Calculated properties

1. LiMgPS4 (I-4, no. 82): DFT (r2SCAN) minimum P–S interatomic distance 2.05 angstrom, minimum Li–S interatomic distance 2.44 angstrom, minimum Mg–S interatomic distance 2.46 angstrom
2. AuSnTe3 (P-1, no. 2): r²SCAN+rVV10 Drude plasma frequency 2.53 eV, root mean square (RMS) electron velocity on the Fermi surface 6.62 ×10⁵ m/s, ρλ 55.5 ×10⁻¹⁶ Ω m², minimum unscreened plasma frequency 0.48 eV, largest intraband plasma frequency 3.46 eV, resistivity × MFP along the best axis 31.7 ×10⁻¹⁶ Ω m²